Ge5SSe3Te [I4mm, No. 107]
functional: DFT-r2SCAN
hole mass (harmonic mean over directions): 0.105 m_e

MgZnMo2N4 [P-3m1, No. 164], -3.6% uniaxial strain along [0001]
functional: DFT-PBEsol
hole mass (harmonic mean over directions): 0.614 m_e
energy relative to the unstrained cell: 24.32 meV/atom
uniaxial stress, positive in tension: -22.47 GPa

Zn2PAs3 [Cmc21, No. 36]
functional: DFT-r2SCAN
hole mass (harmonic mean over directions): 0.143 m_e

AuPF6 [C2/c, No. 15]
functional: DFT (LDA)
remark: doubtful
hole mass (harmonic mean over directions): 4.906 m_e

Au2CdSiSe4 [Pmn21, No. 31]
functional: vdW-DF
remark: doubtful
hole mass (harmonic mean over directions): 0.680 m_e

LiRhS2 [R-3m, No. 166]
functional: DFT (LDA)
hole mass (harmonic mean over directions): 1.458 m_e

HfSiGe2O8 [P-1], P-1 order with 50% unlike pairs
functional: DFT-PBEsol
hole mass (harmonic mean over directions): 1.558 m_e
energy relative to the C2/m order with 67% unlike pairs: 17.48 meV/atom

SnSSe [Ima2]
functional: optB88-vdW
remark: doubtful
hole mass (harmonic mean over directions): 0.593 m_e

FeNb2S6 [Cm, No. 8], -1.6% uniaxial strain along [010]
functional: rVV10
remark: doubtful: two programs disagree under rVV10
hole mass (harmonic mean over directions): 2.651 m_e

C6H5ClN2 [P-1, No. 2]
functional: r2SCAN+D3(BJ)
remark: doubtful
hole mass (harmonic mean over directions): 4.039 m_e

RbMgCuTe2 [I-4m2, No. 119]
functional: DFT-PBEsol
remark: doubtful
hole mass (harmonic mean over directions): 0.475 m_e

perovskite thallium manganese fluoride, +2% uniaxial strain along [001]
functional: DFT-PBEsol
remark: doubtful
hole mass (harmonic mean over directions): 2.811 m_e